DFT-r2SCAN gives the O atom (of those within 4 Å) whose 1s level changes most at interstitial H (charge -1) in a-InGaZnO4 at a low density of 5.24 g/cm³ (remark: such values missed their lab check; a learned potential made the glass; some sites aren't minima in HSE06; some sites include a lasting rearrangement of the glass; most sites probably have a lower form) an absolute value of C_Q(¹⁷O), averaged over 32 sites of 3.98 MHz, a smallest absolute ¹⁷O NQCC (C_Q) of 32 oxygen sites of 1.31 MHz, a maximum absolute nuclear quadrupole coupling constant C_Q of oxygen-17 among 32 sites of 5.69 MHz, a 1σ spread in the magnitude of C_Q(¹⁷O) across 32 sites of 1.10 MHz, a site-averaged magnitude of C_Q for ¹⁷O coordinated to 2 Ga and 1 Zn (4 sites) of 4.98 MHz and a site-averaged magnitude of C_Q for ¹⁷O coordinated to 1 Ga and 2 Zn (4 sites) of 4.00 MHz.
LAK on r2SCAN geometries gives the O atom (of those within 4 Å) whose 1s level changes most at interstitial H (charge -1) in amorphous 5:1:6 indium-gallium-zinc oxide (remark: such values missed their lab check; a learned potential made the glass; some sites include a lasting rearrangement of the glass; most sites probably have a lower form) an absolute value of C_Q(¹⁷O), averaged over 16 sites of 2.88 MHz, a smallest absolute ¹⁷O NQCC (C_Q) of 16 oxygen sites of 1.14 MHz, a maximum absolute nuclear quadrupole coupling constant C_Q of oxygen-17 among 16 sites of 5.09 MHz, a 1σ spread in the magnitude of C_Q(¹⁷O) across 16 sites of 1.20 MHz, a site-averaged magnitude of C_Q for ¹⁷O coordinated to 2 In and 2 Zn (3 sites) of 2.55 MHz and a site-averaged magnitude of C_Q for ¹⁷O coordinated to 1 In and 3 Zn (3 sites) of 2.71 MHz.
LAK on r2SCAN geometries gives a hydroxyl's O at interstitial H (charge +1) in a-In-Zn-O (cation ratio In:Zn = 1:1) (remark: such values missed their lab check; a learned potential made the glass; some sites aren't minima in HSE06; most sites include a lasting rearrangement of the glass) a site-averaged magnitude of C_Q for ¹⁷O coordinated to 1 In and 2 Zn (3 sites) of 5.91 MHz and a size of the quadrupole coupling C_Q of ¹⁷O (mean over the 3 sites where it's bonded to 3 Zn) of 4.02 MHz.
LAK on r2SCAN geometries predicts that the O atom (of those within 4 Å) whose 1s level changes most at an O vacancy holding one H (charge -1; with two electrons trapped on metals) in amorphous 4:1:1 indium-gallium-zinc oxide (remark: such values missed their lab check; a learned potential made the glass; most sites may ionize in a larger cell; some sites aren't minima in HSE06; some sites include a lasting rearrangement of the glass; most sites are probably less stable than at charge +1) has an absolute value of C_Q(¹⁷O), averaged over 10 sites of 3.29 MHz, a smallest absolute ¹⁷O NQCC (C_Q) of 10 oxygen sites of 0.90 MHz, a maximum absolute nuclear quadrupole coupling constant C_Q of oxygen-17 among 10 sites of 5.45 MHz and a 1σ spread in the magnitude of C_Q(¹⁷O) across 10 sites of 1.40 MHz.
DFT-r2SCAN gives the O atom (of those within 4 Å) whose 1s level changes most at an O vacancy (charge +2) in amorphous Ga-Zn oxide (Ga:Zn = 2:1) (remark: such values missed their lab check; a learned potential made the glass; some sites include a lasting rearrangement of the glass) an absolute value of C_Q(¹⁷O), averaged over 6 sites of 4.71 MHz, a smallest absolute ¹⁷O NQCC (C_Q) of 6 oxygen sites of 3.19 MHz, a maximum absolute nuclear quadrupole coupling constant C_Q of oxygen-17 among 6 sites of 5.91 MHz and a 1σ spread in the magnitude of C_Q(¹⁷O) across 6 sites of 1.13 MHz.
LAK on r2SCAN geometries gives a hydroxyl's O at interstitial H (charge +1) in amorphous In-Ga-Zn oxide (In:Ga:Zn = 10:1:1) (remark: such values missed their lab check; a learned potential made the glass; some sites aren't minima in HSE06; some sites include a lasting rearrangement of the glass) a size of the quadrupole coupling C_Q of ¹⁷O (mean over the 7 sites where it's bonded to 3 In) of 5.49 MHz.
HSE06 on r2SCAN geometries predicts that the O atom (of those within 4 Å) whose 1s level changes most at interstitial H (charge -1) in amorphous In-Ga-Zn oxide (In:Ga:Zn = 3:2:1) (remark: such values missed their lab check; a learned potential made the glass; some sites aren't minima in HSE06; some sites include a lasting rearrangement of the glass; most sites probably have a lower form) has an absolute value of C_Q(¹⁷O), averaged over 7 sites of 4.13 MHz, a smallest absolute ¹⁷O NQCC (C_Q) of 7 oxygen sites of 2.11 MHz, a maximum absolute nuclear quadrupole coupling constant C_Q of oxygen-17 among 7 sites of 7.07 MHz and a 1σ spread in the magnitude of C_Q(¹⁷O) across 7 sites of 1.80 MHz.
HSE06 on r2SCAN geometries predicts that a hydroxyl's O at interstitial H (charge -1; with two electrons trapped on metals) in amorphous 2:1:1 indium-gallium-zinc oxide (remark: such values missed their lab check; a learned potential made the glass; most sites may ionize in a larger cell; some sites aren't minima in HSE06; most sites include a lasting rearrangement of the glass; most sites are probably less stable than at charge +1) has an absolute value of C_Q(¹⁷O), averaged over 27 sites of 5.30 MHz, a smallest absolute ¹⁷O NQCC (C_Q) of 27 oxygen sites of 2.08 MHz, a maximum absolute nuclear quadrupole coupling constant C_Q of oxygen-17 among 27 sites of 7.15 MHz, a 1σ spread in the magnitude of C_Q(¹⁷O) across 27 sites of 1.15 MHz, a site-averaged magnitude of C_Q for ¹⁷O coordinated to 2 In and 1 Zn (5 sites) of 5.59 MHz and a size of the quadrupole coupling C_Q of ¹⁷O (mean over the 6 sites where it's bonded to 3 In) of 5.05 MHz.
DFT-r2SCAN gives a hydroxyl's O at interstitial H (charge +1) in a-Ga-Zn-O (cation ratio Ga:Zn = 1:2) (remark: such values missed their lab check; a learned potential made the glass; most sites include a lasting rearrangement of the glass) an absolute value of C_Q(¹⁷O), averaged over 8 sites of 5.84 MHz, a smallest absolute ¹⁷O NQCC (C_Q) of 8 oxygen sites of 4.58 MHz, a maximum absolute nuclear quadrupole coupling constant C_Q of oxygen-17 among 8 sites of 6.63 MHz and a 1σ spread in the magnitude of C_Q(¹⁷O) across 8 sites of 0.74 MHz.
LAK on r2SCAN geometries predicts that the O atom (of those within 4 Å) whose 1s level changes most at an O vacancy (charge +2) in amorphous 1:1:2 indium-gallium-zinc oxide (remark: such values missed their lab check; a learned potential made the glass; some sites aren't minima in HSE06; most sites include a lasting rearrangement of the glass) has an absolute value of C_Q(¹⁷O), averaged over 19 sites of 3.07 MHz, a smallest absolute ¹⁷O NQCC (C_Q) of 19 oxygen sites of 1.43 MHz, a maximum absolute nuclear quadrupole coupling constant C_Q of oxygen-17 among 19 sites of 6.03 MHz, a 1σ spread in the magnitude of C_Q(¹⁷O) across 19 sites of 1.22 MHz, a site-averaged magnitude of C_Q for ¹⁷O coordinated to 1 Ga and 3 Zn (3 sites) of 2.37 MHz and a size of the quadrupole coupling C_Q of ¹⁷O (mean over the 5 sites where it's bonded to 1 In, 1 Ga and 2 Zn) of 2.70 MHz.
DFT-r2SCAN predicts that the O atom (of those within 4 Å) whose 1s level changes most at an O vacancy holding one H (charge +1) in amorphous 1:1:4 indium-gallium-zinc oxide (remark: such values missed their lab check; a learned potential made the glass; some sites include a lasting rearrangement of the glass) has a size of the quadrupole coupling C_Q of ¹⁷O (mean over the 3 sites where it's bonded to 4 Zn) of 1.69 MHz.
DFT-r2SCAN gives the O atom (of those within 4 Å) whose 1s level changes most at an O vacancy holding one H (charge +1) in amorphous In-Ga-Zn oxide (In:Ga:Zn = 3:1:1) (remark: such values missed their lab check; a learned potential made the glass; some sites include a lasting rearrangement of the glass) an absolute value of C_Q(¹⁷O), averaged over 12 sites of 3.44 MHz, a smallest absolute ¹⁷O NQCC (C_Q) of 12 oxygen sites of 1.93 MHz, a maximum absolute nuclear quadrupole coupling constant C_Q of oxygen-17 among 12 sites of 5.35 MHz and a 1σ spread in the magnitude of C_Q(¹⁷O) across 12 sites of 1.20 MHz.
HSE06 on r2SCAN geometries predicts that the O atom (of those within 4 Å) whose 1s level changes most at an O vacancy (charge +2) in a-Ga-Zn-O (cation ratio Ga:Zn = 1:1) (remark: such values missed their lab check; a learned potential made the glass; some sites include a lasting rearrangement of the glass) has an absolute value of C_Q(¹⁷O), averaged over 8 sites of 4.89 MHz, a smallest absolute ¹⁷O NQCC (C_Q) of 8 oxygen sites of 1.81 MHz, a maximum absolute nuclear quadrupole coupling constant C_Q of oxygen-17 among 8 sites of 6.87 MHz and a 1σ spread in the magnitude of C_Q(¹⁷O) across 8 sites of 1.94 MHz.
HSE06 on r2SCAN geometries predicts that the O atom (of those within 4 Å) whose 1s level changes most at an O vacancy (charge +2) in amorphous 4:2:3 indium-gallium-zinc oxide (remark: such values missed their lab check; a learned potential made the glass; some sites aren't minima in HSE06; some sites include a lasting rearrangement of the glass) has an absolute value of C_Q(¹⁷O), averaged over 21 sites of 3.55 MHz, a smallest absolute ¹⁷O NQCC (C_Q) of 21 oxygen sites of 1.43 MHz, a maximum absolute nuclear quadrupole coupling constant C_Q of oxygen-17 among 21 sites of 6.10 MHz, a 1σ spread in the magnitude of C_Q(¹⁷O) across 21 sites of 1.44 MHz, a size of the quadrupole coupling C_Q of ¹⁷O (mean over the 3 sites where it's bonded to 2 In, 1 Ga and 1 Zn) of 1.96 MHz and a site-averaged magnitude of C_Q for ¹⁷O coordinated to 3 In and 1 Zn (3 sites) of 3.47 MHz.
DFT-r2SCAN predicts that the O atom (of those within 4 Å) whose 1s level changes most at an O vacancy holding one H (charge +1) in amorphous In-Ga oxide (In:Ga = 1:5) (remark: such values missed their lab check; a learned potential made the glass; some sites include a lasting rearrangement of the glass) has an absolute value of C_Q(¹⁷O), averaged over 6 sites of 4.34 MHz, a smallest absolute ¹⁷O NQCC (C_Q) of 6 oxygen sites of 1.78 MHz, a maximum absolute nuclear quadrupole coupling constant C_Q of oxygen-17 among 6 sites of 5.71 MHz and a 1σ spread in the magnitude of C_Q(¹⁷O) across 6 sites of 1.54 MHz.
DFT-r2SCAN predicts that a hydroxyl's O at interstitial H (charge -1; with two electrons trapped on metals) in amorphous 2:2:1 indium-gallium-zinc oxide (remark: such values missed their lab check; a learned potential made the glass; some sites may ionize in a larger cell; some sites aren't minima in HSE06; some sites include a lasting rearrangement of the glass; most sites are probably less stable than at charge +1) has a site-averaged magnitude of C_Q for ¹⁷O coordinated to 2 In and 1 Zn (5 sites) of 4.94 MHz, a size of the quadrupole coupling C_Q of ¹⁷O (mean over the 6 sites where it's bonded to 3 In) of 4.90 MHz, a site-averaged magnitude of C_Q for ¹⁷O coordinated to 1 In and 1 Ga (4 sites) of 6.23 MHz and a size of the quadrupole coupling C_Q of ¹⁷O (mean over the 4 sites where it's bonded to 1 In, 1 Ga and 1 Zn) of 5.29 MHz.
HSE06 on r2SCAN geometries predicts that the O atom (of those within 4 Å) whose 1s level changes most at an O vacancy holding two H (charge 0) in glassy In2O3 (remark: such values missed their lab check; a learned potential made the glass; some sites aren't minima in HSE06; some sites include a lasting rearrangement of the glass) has an absolute value of C_Q(¹⁷O), averaged over 4 sites of 3.95 MHz, a smallest absolute ¹⁷O NQCC (C_Q) of 4 oxygen sites of 2.82 MHz, a maximum absolute nuclear quadrupole coupling constant C_Q of oxygen-17 among 4 sites of 5.79 MHz and a 1σ spread in the magnitude of C_Q(¹⁷O) across 4 sites of 1.28 MHz.
LAK on r2SCAN geometries predicts that the O atom (of those within 4 Å) whose 1s level changes most at an O vacancy holding one H (charge +1) in a-In-Ga-O (cation ratio In:Ga = 1:2) (remark: such values missed their lab check; a learned potential made the glass; some sites include a lasting rearrangement of the glass) has an absolute value of C_Q(¹⁷O), averaged over 6 sites of 5.12 MHz, a smallest absolute ¹⁷O NQCC (C_Q) of 6 oxygen sites of 3.17 MHz, a maximum absolute nuclear quadrupole coupling constant C_Q of oxygen-17 among 6 sites of 6.39 MHz and a 1σ spread in the magnitude of C_Q(¹⁷O) across 6 sites of 1.12 MHz.